Crystal & Space group & System & Theory & Remark & Result \\
\hline
c-BP & - & interstitial N atom, +1 charge state, 1 × 10²⁰ defects per cm³, excluding phonon scattering by free carriers & r²SCAN + T-matrix and Boltzmann transport & this method missed its lab check on dopants that give free carriers & suppression of the phonon thermal conductivity at room temperature 60 %; excess thermal resistivity at room temperature 3.2 m K/kW \\
N vacancy in the near-interface region of Si3N4 on polar-face GaN & - & 3.4 Å into the amorphous Si3N4 from interface 1, the Ga face, (0001), of GaN against Si3N4, total charge +1, reaction: the N vacancy + H2 → 2 H on its cations & HSE06 + transition-state theory with a kT/h prefactor & one path at one site in one model; not checked against measurements & base-10 logarithm of the zero-point-corrected forward rate in s⁻¹ at 125 °C 3.5; base-10 logarithm of the zero-point-corrected forward rate in s⁻¹ at 400 °C 7.6; log10 k_−1 (k_−1 in s⁻¹, reverse step, ZPE-corrected) at 125 °C -7.6; log10 k_−1 (k_−1 in s⁻¹, reverse step, ZPE-corrected) at 400 °C 1.0 \\
amorphous Ga-Zn oxide (Ga:Zn = 5:1) & - & O atom (bonded to 3 Ga; 3.17 Å from the defect) at an O vacancy holding one H (charge -1; as H on metal; the missing O was bonded to 2 Ga and 2 Zn; nearest metals Ga at 1.4 Å, Ga at 1.7 Å, Ga at 2.1 Å, Ga at 3.0 Å and Ga at 3.6 Å) & LAK on r²SCAN geometries & such values missed their lab check; a learned potential made the glass; metals trap two of the electrons, and in HSE06 such forms are almost never as stable as charge +1 & ¹⁷O C_Q 5.34 MHz \\
Ag_2 on α-Al2O3(0001) with 15.3 μ-OH per nm² (hydroxylated surface) & - & lowest-energy structure found, unreacted with the surface & rev-vdW-DF2 & the same calculation in r2SCAN+rVV10 missed its lab check & cluster binding energy per atom vs. separated adatoms on the surface (positive = bound) 0.86 eV; detachment energy of one atom to an isolated adatom 1.71 eV; ΔE per atom relative to bulk metal 1.44 eV; cohesive energy per atom of the adsorbed cluster, including its bonding to the surface, vs. free atoms (positive = bound) 1.33 eV \\
germanium (001) (clean, 2x1 reconstruction) & - & band of the Ge-Si stretch of SiH2 bonded to Ge and Si (one mode per cell) at the reacting site after the step Si2H6(g) → Si2H5* + H* (at neighbouring atoms of two dimers in one row (bare Ge and bare Ge)), computational cell 2.6 nm² in area & rev-vdW-DF2 & the product may have lower forms & average length of the stretching bonds 2.395 angstrom \\
[Y(HPO4)(H2O)8]⁺ in aqueous solution & - & capped square antiprismatic, singlet, ligand bound by 1 phosphoryl O, protonated at phosphoryl O; ligand, in any protonation state: phosphate & B3LYP-D4/C-PCM with no outer waters & - & distance from the most positive H to its bonded O atom 0.970 angstrom; ZPE correction 587.6 kJ mol⁻¹; coordination number of Y 9 \\
OH-terminated amorphous HfO2 (6.7 OH nm⁻²) & - & reaction O-[C4H12NSi]* + HfCp2Me2 → O-Hf(C5H5)2Me* + [C4H12NSi]Me (HfCp2Me2 = bis(cyclopentadienyl)dimethylhafnium) at a full inhibitor layer of bis(dimethylamino)dimethylsilane (bound by SiMe2(NMe2)2 + H* → SiC4H12N* + C2H7N; 1.7 per nm²), less one molecule per cell,, 1.19 nm² of surface per supercell & HSE06-D3(BJ)//r²SCAN+rVV10 & not checked against measurements; one patch of a glass that a learned potential made; other bonds change too & energy of the adsorbed products relative to the separated reactants -1.12 eV; energy of the separated products relative to the separated reactants -0.22 eV \\
AlN(10-10), with one NH2 on each top Al and one H on each top N & - & band of the symmetric N-H stretch of weakly hydrogen-bonded NH2 bonded to Al (4 modes per cell) at the reacting site after the step N-H* + MoO2Cl2 → N-MoO2Cl* + HCl, 0.9 nm² cell & PBEsol & not checked against measurements; the product may have lower forms & integrated IR absorption intensity per cell, polarised along the surface normal 10 km/mol \\
Al8Mo3 & C2/m & Cl-for-Al substitution, Al on Wyckoff site 4i with its nearest neighbor (Al) at 2.65 Å, monoclinic β = 101° & r²SCAN & - & Ω_rel (supercell size: 220 sites) 6.3 Å3; separation between the defect atom and its nearest Al neighbour 2.41 angstrom; off-centre displacement of the Cl defect atom from its site 0.62 angstrom \\
single Co adatom at an A step (with a square microfacet) of Cu(111) & - & - & transition-state theory on r²SCAN+rVV10 & this method missed its lab check on barriers & single-path hop rate of a step-attached adatom along the step foot at 25 °C 9.1e+06 s⁻¹; single-path hop rate of a step-attached adatom along the step foot at 100 °C 1.2e+08 s⁻¹; single-path hop rate of a step-attached adatom along the step foot at 250 °C 2.5e+09 s⁻¹; single-path hop rate of a step-attached adatom along the step foot at 400 °C 1.3e+10 s⁻¹ \\
Al(N(CH3)2)3I* → Al(N(CH3)2)2I* + N(CH3)2* on the Al/Sc-terminated Al3Sc(111) surface & - & - & harmonic transition-state theory on optB88-vdW//rev-vdW-DF2 & the same calculation in rev-vdW-DF2 missed its lab check on barriers & 200 °C forward rate constant, log10(k/s⁻¹) 6.6; 300 °C forward rate constant, log10(k/s⁻¹) 7.8; 400 °C forward rate constant, log10(k/s⁻¹) 8.7; log₁₀(k_−1/s⁻¹), reverse step, per site with θ = 1 for each reacting adsorbate, T = 300 °C 5.3 \\
OH-terminated amorphous Ta2O5 (4.7 OH nm⁻²) & - & reaction [C2H3O2]* + MoO2Cl2 → Cl* + [C2H3O2]MoO2Cl* at a full inhibitor layer of acetic acid (bound by AcOH + OH* → C2H3O2* + H2O; 3.9 per nm²), supercell area 1.27 nm², p_gas = 10 Pa & transition-state theory on r²SCAN+rVV10 & not checked against measurements; a lower path may exist; from a constrained structure, not a true saddle; one patch of a glass that a learned potential made; the reference layer relaxed to a lower form; the slab has a lower form; the top may be a constrained point on the way into the layer; with estimated vibrations & Arrhenius activation energy referenced to the adsorbed state at 400 °C 0.75 eV; log10 A (s⁻¹), reaction from the adsorbed state, 400 °C 13.6; decadic logarithm of the rate coefficient in s⁻¹ for reaction out of the adsorbed state at 400 °C 8.0; log10(forward TOF / s⁻¹) at 400 °C, without the back reaction 3.3 \\
cluster of 3 tungsten atoms on the (101) face of α-cristobalite SiO2 bearing 4.9 NH2 groups per square nanometer & - & - & r²SCAN+rVV10 & the surface is metastable, as it has a lower form; this method missed its lab check; reactions weren't searched for, so a lower one may exist & ΔE (surface-bond-breaking vs lowest-energy intact configuration) -0.51 eV \\
OsAl & Pm-3m & Os-site vacancy & RPBE & the same calculation in r2SCAN missed its lab check on diffusion in compounds; uses lower magnetic states in which it wasn't relaxed & migration barrier 2.72 eV; activation energy for diffusion (formation + migration), stoichiometric crystal at 300 °C 4.06 eV \\
pair of neutral In and Au atoms in vacuum & - & CM-frame energies, classical scattering off the repulsive wall of the lowest electronic state found & scalar-relativistic Hartree-Fock & not checked against measurements & momentum-transfer cross section at 100 eV 5.84 Å²; momentum-transfer cross section at 300 eV 3.81 Å²; momentum-transfer cross section at 1000 eV 2.18 Å²; momentum-transfer cross section at 3000 eV 1.23 Å² \\
gaseous Ru(OMe)⁻ & - & quintet, anion of: methoxoruthenium & PBE0-D3(BJ)//ωB97X-D3(BJ) & the triplet is spin-contaminated, so the true gap may differ much; a ground state's spin is unsure & Eel(S = 1) − Eel(S = 2) 0.19 eV \\